Simulation summary

Calculations on the rhenium–iridium neutral-atom pair in isolation (lowest-energy electronic solution found) with scalar-relativistic r²SCAN yield a splitting between the two lowest-energy electron configurations found (R = 0.45 Å) of 0.03 eV, a splitting between the two lowest-energy electron configurations found (R = 0.5 Å) of 0.35 eV, a splitting between the two lowest-energy electron configurations found (R = 0.6 Å) of 0.41 eV, a splitting between the two lowest-energy electron configurations found (R = 0.7 Å) of 0.05 eV, a splitting between the two lowest-energy electron configurations found (R = 0.8 Å) of 0.05 eV and a splitting between the two lowest-energy electron configurations found (R = 0.9 Å) of 0.07 eV.

Calculations on an isolated pair of neutral Hf and Hg atoms (lowest electronic state found) with scalar-relativistic r²SCAN yield a splitting between the two lowest-energy electron configurations found (R = 0.45 Å) of 0.05 eV, a splitting between the two lowest-energy electron configurations found (R = 0.5 Å) of 0.82 eV, a splitting between the two lowest-energy electron configurations found (R = 0.6 Å) of 0.39 eV, a splitting between the two lowest-energy electron configurations found (R = 0.7 Å) of 0.09 eV, a splitting between the two lowest-energy electron configurations found (R = 0.8 Å) of 0.04 eV and a splitting between the two lowest-energy electron configurations found (R = 0.9 Å) of 0.09 eV.